Calculated properties

We ran r2SCAN on monoclinic Mg<sub>2</sub>CdZnTe<sub>4</sub> (Cm) (uniaxial strain ε = -1.5% along [001]) and found that its electron effective mass m* is 0.17 m_e.
When GaBN2 (P-4m2) (+2% uniaxial strain along [110], other dimensions held) is calculated with PBEsol (remark: doubtful: the result may have an error that comes from the set-up or the analysis), the electron effective mass m* is 0.46 m_e.
We ran HLE16 on half-Heusler TiNiGe (F-43m) (+0.8% uniaxial strain along [111]) and found that its electron effective mass m* is 0.79 m_e.
We ran TASK on orthorhombic Ag<sub>2</sub>HgSnS<sub>4</sub> (Ama2) and found that its electron effective mass m* is 0.13 m_e.
We ran r2SCAN on CoRh3As4P4 (P1) and found that its electron effective mass m* is 1.02 m_e.
When tetragonal K<sub>5</sub>AgO<sub>2</sub>Se (P4/mmm) (under uniaxial strain of +2% in the [001] direction, other dimensions fixed) is calculated with HSE06, the electron effective mass m* is 0.55 m_e.
When monoclinic K<sub>2</sub>AgAuS<sub>2</sub> (C2/m) is calculated with r²SCAN+D3(BJ), the electron effective mass m* is 0.41 m_e.
When orthorhombic Au<sub>2</sub>SiSe<sub>3</sub> (Cmc2<sub>1</sub>) is calculated with SCAN, the electron effective mass m* is 0.38 m_e.
We ran LMBJ on B2 magnesium oxide (at 8 GPa) and found that its electron effective mass m* is 0.39 m_e.
We ran r2SCAN on β′-molybdenum trioxide (at 4.5 GPa) (remark: doubtful) and found that its electron effective mass m* is 0.64 m_e.
When HgO (P3221) (+0.75% biaxial strain in the (10-10) plane) is calculated with r²SCAN+D3(BJ), the electron effective mass m* is 2.08 m_e.
We ran mBJ on orthorhombic KCO<sub>2</sub>H (Cmcm) ((100) biaxial strain, ε = +2%) and found that its electron effective mass m* is 2.30 m_e.
When W3S2Se4 (P3m1) (+1% uniaxial strain along [11-20]) is calculated with rev-vdW-DF2, the electron effective mass m* is 0.43 m_e.
We ran rVV10 on C12H8AgN5Se3 (C2, no. 5) (remark: doubtful) and found that its electron effective mass m* is 0.64 m_e.
We ran GAM on monoclinic Zn<sub>3</sub>AsCl<sub>3</sub> (Pm) and found that its electron effective mass m* is 0.22 m_e.
We ran r²SCAN+D3(BJ) on monoclinic C<sub>6</sub>H<sub>14</sub>N<sub>2</sub> (P2<sub>1</sub>/c) ((001) biaxial strain, ε = +2.25%) and found that its electron effective mass m* is 1.38 m_e.
We ran HSE06+D3 on monoclinic C<sub>6</sub>H<sub>6</sub>S<sub>6</sub> (P2<sub>1</sub>/c) (uniaxial strain ε = +2.4% along [010]) and found that its electron effective mass m* is 1.59 m_e.
When monoclinic C<sub>3</sub>H<sub>3</sub>BrN<sub>2</sub>O<sub>3</sub> (P2<sub>1</sub>/m) is calculated with rVV10, the electron effective mass m* is 4.11 m_e.
We ran SG4 on tetragonal Ba<sub>4</sub>Bi<sub>2</sub>S (I4/mmm) (at 3 GPa) and found that its electron effective mass m* is 0.31 m_e.
When MgGeO3 (Pbca) (-2.25% biaxial strain in the (001) plane, other dimensions held) is calculated with PBEsol, the electron effective mass m* is 0.37 m_e.
We ran LDA on orthorhombic C<sub>26</sub>H<sub>18</sub>N<sub>4</sub>Ni (Cmc2<sub>1</sub>) (at 6 GPa) and found that its electron effective mass m* is 1.82 m_e.
When monoclinic AgSbS<sub>16</sub>F<sub>6</sub> (C2/c) (at 1.5 GPa) is calculated with r²SCAN+D3(BJ) (remark: doubtful: two programs disagree under rVV10), the electron effective mass m* is 1.67 m_e.
We ran r2SCAN on Mg4Sn2S3Te3 (P3m1) (remark: doubtful: the gap is so narrow that the bands may be inverted) and found that its electron effective mass m* is 0.27 m_e.
When orthorhombic BN (boron nitride) (Fmm2) ([100], [010] shear strain component = +1.5%) is calculated with N12-SX, the electron effective mass m* is 0.46 m_e.
We ran PBEsol on orthorhombic InGa<sub>5</sub>Al<sub>2</sub>P<sub>2</sub>As<sub>6</sub> (Fmm2) ((001) biaxial strain, ε = -4.5%) (remark: doubtful) and found that its electron effective mass m* is 0.15 m_e.
We ran PBEsol on Tl2LiAlH6 (Fm-3m) and found that its electron effective mass m* is 0.25 m_e.
When trigonal KNaPH (P3m1) (under uniaxial strain of +3% in the [11-20] direction, other dimensions fixed) is calculated with HSEsol, the electron effective mass m* is 0.27 m_e.
When triclinic C<sub>5</sub>H<sub>9</sub>NO<sub>3</sub>S (P1) is calculated with SCAN, the electron effective mass m* is 3.10 m_e.
When monoclinic C<sub>4</sub>H<sub>9</sub>N<sub>7</sub> (P2<sub>1</sub>/m) (at 2 GPa) is calculated with HSE06+D3(BJ), the electron effective mass m* is 1.70 m_e.
When tetragonal K<sub>3</sub>Na<sub>2</sub>AuO<sub>2</sub>Te (P-4m2) ((001) biaxial strain, ε = +1%) is calculated with HSE06, the electron effective mass m* is 1.00 m_e.
When orthorhombic ordered SnSe<sub>0.5</sub>Te<sub>0.5</sub> (Pmn2<sub>1</sub>) (uniaxial strain ε = +2.4% along [100]) is calculated with r2SCAN, the electron effective mass m* is 0.22 m_e.
When C2H8N6NiS2 (P21/c) (at 2 GPa) is calculated with LDA (remark: doubtful), the electron effective mass m* is 2.34 m_e.